{"formula": "Ta₂Hf₂C₂AsP", "sg": "Pm", "xc": "HSE06, intrinsic part, bands filled at 300 K", "spin Hall conductivity in HSE06 [ħ/e S/cm]": -901}
{"formula": "Bi₂Sb₂Te₃", "sg": "R-3m", "xc": "HSE06, intrinsic part, bands filled at 300 K", "spin Hall conductivity in HSE06 [ħ/e S/cm]": 227, "spin Hall conductivity in HSE06 with the spin along its own flow [ħ/e S/cm]": 152}
{"formula": "Bi₂BaO", "sg": "P-3m1", "xc": "HSE06, intrinsic part, bands filled at 300 K", "spin Hall conductivity in HSE06 [ħ/e S/cm]": 90, "spin Hall conductivity in HSE06 with the spin along its own flow [ħ/e S/cm]": 223}